Computed values

We ran binary-encounter-Bethe (BEB) theory on Hartree-Fock orbitals with an ωB97M-V threshold on gaseous YF3 (name: yttrium trifluoride) (remark: not checked against measurements; Hartree-Fock's electronic state may differ from DFT's) and found that its maximum total ionisation cross section by electron impact is 6.59 Å² and its E(σ_max) for electron-impact ionization is 114 eV. When gaseous ZnMe(dmae) (name: (2-dimethylaminoethoxo)(methyl)zinc) is calculated with binary-encounter-Bethe (BEB) theory on Hartree-Fock orbitals with an ωB97M-V threshold (remark: not checked against measurements), the maximum total ionisation cross section by electron impact is 19.2 Å² and the E(σ_max) for electron-impact ionization is 83 eV. We ran binary-encounter-Bethe (BEB) theory on Hartree-Fock orbitals with an ωB97M-V threshold on gaseous ClCO (name: chloroformyl radical) and found that its maximum total ionisation cross section by electron impact is 5.63 Å². We ran binary-encounter-Bethe (BEB) theory on Hartree-Fock orbitals with an ωB97M-V threshold on gaseous B(allyl)Me2 (name: (allyl)dimethylborane) (remark: not checked against measurements) and found that its maximum total ionisation cross section by electron impact is 15.1 Å² and its E(σ_max) for electron-impact ionization is 74 eV. We ran binary-encounter-Bethe (BEB) theory on Hartree-Fock orbitals with an ωB97M-V threshold on gaseous Co(acac)2 (name: bis(acetylacetonato)cobalt) (remark: not checked against measurements; its ionization threshold is unsure; Hartree-Fock's electronic state may differ from DFT's) and found that its maximum total ionisation cross section by electron impact is 29.6 Å² and its E(σ_max) for electron-impact ionization is 87 eV. We ran binary-encounter-Bethe (BEB) theory on Hartree-Fock orbitals with an ωB97M-V threshold on gaseous RuI2(CO)3 (name: tricarbonyldiiodoruthenium) (remark: not checked against measurements; its ionization threshold is unsure; Hartree-Fock's electronic state may differ from DFT's) and found that its maximum total ionisation cross section by electron impact is 21.4 Å² and its E(σ_max) for electron-impact ionization is 71 eV. We ran binary-encounter-Bethe (BEB) theory on Hartree-Fock orbitals with an ωB97M-V threshold on gaseous NbO(OMe)3 (name: trimethoxooxoniobium) (remark: not checked against measurements; Hartree-Fock's electronic state may differ from DFT's) and found that its maximum total ionisation cross section by electron impact is 17.4 Å² and its E(σ_max) for electron-impact ionization is 90 eV. When gaseous InO(OH) (name: hydroxooxoindium) is calculated with binary-encounter-Bethe (BEB) theory on Hartree-Fock orbitals with an ωB97M-V threshold (remark: not checked against measurements), the maximum total ionisation cross section by electron impact is 7.80 Å² and the E(σ_max) for electron-impact ionization is 89 eV. When gaseous TiCl(OH)2 (name: chlorodihydroxotitanium) is calculated with binary-encounter-Bethe (BEB) theory on Hartree-Fock orbitals with an ωB97M-V threshold (remark: not checked against measurements; Hartree-Fock's electronic state may differ from DFT's), the maximum total ionisation cross section by electron impact is 9.91 Å² and the E(σ_max) for electron-impact ionization is 84 eV. When gaseous Hthd (name: 2,2,6,6-tetramethyl-3,5-heptanedione (enol)) is calculated with binary-encounter-Bethe (BEB) theory on Hartree-Fock orbitals with an ωB97M-V threshold, the maximum total ionisation cross section by electron impact is 28.5 Å². When gaseous AgCl(PH3) (name: chloro(phosphine)silver) is calculated with binary-encounter-Bethe (BEB) theory on Hartree-Fock orbitals with an ωB97M-V threshold (remark: not checked against measurements; Hartree-Fock's electronic state may differ from DFT's), the maximum total ionisation cross section by electron impact is 12.9 Å² and the E(σ_max) for electron-impact ionization is 70 eV. When gaseous MoCl3 (name: molybdenum trichloride) is calculated with binary-encounter-Bethe (BEB) theory on Hartree-Fock orbitals with an ωB97M-V threshold (remark: not checked against measurements; Hartree-Fock's electronic state may differ from DFT's), the maximum total ionisation cross section by electron impact is 13.3 Å² and the E(σ_max) for electron-impact ionization is 72 eV. When gaseous MoOF4 (name: tetrafluorooxomolybdenum) is calculated with binary-encounter-Bethe (BEB) theory on Hartree-Fock orbitals with an ωB97M-V threshold (remark: not checked against measurements; Hartree-Fock's electronic state may differ from DFT's), the maximum total ionisation cross section by electron impact is 8.06 Å² and the E(σ_max) for electron-impact ionization is 123 eV. We ran binary-encounter-Bethe (BEB) theory on Hartree-Fock orbitals with an ωB97M-V threshold on gaseous PdCp(allyl) (name: (allyl)(cyclopentadienyl)palladium) (remark: not checked against measurements; Hartree-Fock's electronic state may differ from DFT's) and found that its maximum total ionisation cross section by electron impact is 23.7 Å² and its E(σ_max) for electron-impact ionization is 76 eV. We ran binary-encounter-Bethe (BEB) theory on Hartree-Fock orbitals with an ωB97M-V threshold on gaseous GaBr3(NCMe) (name: (acetonitrile)tribromogallium) (remark: not checked against measurements) and found that its maximum total ionisation cross section by electron impact is 20.3 Å² and its E(σ_max) for electron-impact ionization is 67 eV. We ran binary-encounter-Bethe (BEB) theory on Hartree-Fock orbitals with an ωB97M-V threshold on gaseous GeCl2(NMe2) (name: dichloro(dimethylamido)germanium) (remark: not checked against measurements; its ionization threshold is unsure) and found that its maximum total ionisation cross section by electron impact is 16.5 Å² and its E(σ_max) for electron-impact ionization is 72 eV. When gaseous BMe2(PH3) (name: dimethyl(phosphine)boron) is calculated with binary-encounter-Bethe (BEB) theory on Hartree-Fock orbitals with an ωB97M-V threshold (remark: not checked against measurements), the maximum total ionisation cross section by electron impact is 13.3 Å² and the E(σ_max) for electron-impact ionization is 66 eV. We ran binary-encounter-Bethe (BEB) theory on Hartree-Fock orbitals with an ωB97M-V threshold on gaseous ZnMe2(SMe2) (name: (dimethyl sulfide)dimethylzinc) (remark: not checked against measurements) and found that its maximum total ionisation cross section by electron impact is 18.5 Å² and its E(σ_max) for electron-impact ionization is 73 eV. When gaseous SiH2(NEt2) (name: (diethylamido)dihydridosilicon) is calculated with binary-encounter-Bethe (BEB) theory on Hartree-Fock orbitals with an ωB97M-V threshold (remark: not checked against measurements), the maximum total ionisation cross section by electron impact is 16.8 Å² and the E(σ_max) for electron-impact ionization is 72 eV. We ran binary-encounter-Bethe (BEB) theory on Hartree-Fock orbitals with an ωB97M-V threshold on gaseous BF3(OMe2) (name: (dimethyl ether)trifluoroboron) (remark: not checked against measurements) and found that its maximum total ionisation cross section by electron impact is 10.6 Å² and its E(σ_max) for electron-impact ionization is 104 eV. We ran binary-encounter-Bethe (BEB) theory on Hartree-Fock orbitals with an ωB97M-V threshold on gaseous nPrCOOH (name: butyric acid) and found that its maximum total ionisation cross section by electron impact is 12.2 Å². When gaseous Co(SiCl3)(CO)3 (name: tricarbonyl(trichlorosilyl)cobalt) is calculated with binary-encounter-Bethe (BEB) theory on Hartree-Fock orbitals with an ωB97M-V threshold (remark: not checked against measurements; its ionization threshold is unsure; Hartree-Fock's electronic state may differ from DFT's), the maximum total ionisation cross section by electron impact is 20.8 Å² and the E(σ_max) for electron-impact ionization is 89 eV. We ran binary-encounter-Bethe (BEB) theory on Hartree-Fock orbitals with an ωB97M-V threshold on gaseous BHEt (name: ethylhydridoboron) (remark: not checked against measurements) and found that its maximum total ionisation cross section by electron impact is 8.12 Å² and its E(σ_max) for electron-impact ionization is 70 eV. We ran binary-encounter-Bethe (BEB) theory on Hartree-Fock orbitals with an ωB97M-V threshold on gaseous Sc(SiH3)Cl2 (name: dichloro(silyl)scandium) (remark: not checked against measurements; Hartree-Fock's electronic state may differ from DFT's) and found that its maximum total ionisation cross section by electron impact is 14.0 Å² and its E(σ_max) for electron-impact ionization is 65 eV. When gaseous SiH(SiH3)2 (name: hydridobis(silyl)silicon) is calculated with binary-encounter-Bethe (BEB) theory on Hartree-Fock orbitals with an ωB97M-V threshold (remark: not checked against measurements), the maximum total ionisation cross section by electron impact is 12.9 Å² and the E(σ_max) for electron-impact ionization is 57 eV. When gaseous ReO(NMe2) (name: (dimethylamido)oxorhenium) is calculated with binary-encounter-Bethe (BEB) theory on Hartree-Fock orbitals with an ωB97M-V threshold (remark: not checked against measurements; Hartree-Fock's electronic state may differ from DFT's), the maximum total ionisation cross section by electron impact is 13.7 Å² and the E(σ_max) for electron-impact ionization is 78 eV. When gaseous CoMe(CO)2 (name: dicarbonyl(methyl)cobalt) is calculated with binary-encounter-Bethe (BEB) theory on Hartree-Fock orbitals with an ωB97M-V threshold (remark: not checked against measurements; its ionization threshold is unsure; Hartree-Fock's electronic state may differ from DFT's), the maximum total ionisation cross section by electron impact is 10.7 Å² and the E(σ_max) for electron-impact ionization is 94 eV. We ran binary-encounter-Bethe (BEB) theory on Hartree-Fock orbitals with an ωB97M-V threshold on gaseous Zr(OMe)3 (name: trimethoxozirconium) (remark: not checked against measurements; Hartree-Fock's electronic state may differ from DFT's) and found that its maximum total ionisation cross section by electron impact is 17.5 Å² and its E(σ_max) for electron-impact ionization is 82 eV. We ran binary-encounter-Bethe (BEB) theory on Hartree-Fock orbitals with an ωB97M-V threshold on gaseous nPrNH2 (name: propylamine) and found that its maximum total ionisation cross section by electron impact is 10.7 Å². When gaseous IrF2(NH2) (name: amidodifluoroiridium) is calculated with binary-encounter-Bethe (BEB) theory on Hartree-Fock orbitals with an ωB97M-V threshold (remark: not checked against measurements; Hartree-Fock's electronic state may differ from DFT's), the maximum total ionisation cross section by electron impact is 9.44 Å² and the E(σ_max) for electron-impact ionization is 95 eV. When gaseous Ru(Me-amd)(CO) (name: carbonyl(N,N'-dimethylacetamidinato)ruthenium) is calculated with binary-encounter-Bethe (BEB) theory on Hartree-Fock orbitals with an ωB97M-V threshold (remark: not checked against measurements; Hartree-Fock's electronic state may differ from DFT's), the maximum total ionisation cross section by electron impact is 22.8 Å² and the E(σ_max) for electron-impact ionization is 79 eV. When gaseous SiCpH3 (name: (cyclopentadienyl)silane) is calculated with binary-encounter-Bethe (BEB) theory on Hartree-Fock orbitals with an ωB97M-V threshold (remark: not checked against measurements), the maximum total ionisation cross section by electron impact is 15.0 Å² and the E(σ_max) for electron-impact ionization is 70 eV.